DFT results

crystal & space group & system & theory & remark & result \\
\hline
tetragonal (P42/nmc) HfO2 with Al on 6.25% of the cation sites and compensating vacancies on 1.56% of the O sites & - & clamped to the polar phase's (111) plane at -3% biaxial strain, in its own lowest orientation, one quasi-random Hf30Al2O63 cell & r2SCAN+rVV10 & the tetragonal cell is distorted, and is tetragonal only on average & mean atomic charge of Al from Bader analysis 2.58 e; mean atomic charge of Hf from Bader analysis 2.72 e; mean atomic charge of O from Bader analysis -1.38 e \\
hexagonal La-Rh compound La7Rh3 & P63mc, hexagonal & r2SCAN structure & r2SCAN & - & vF (Fermi-surface average) 2.20 ×10⁵ m/s \\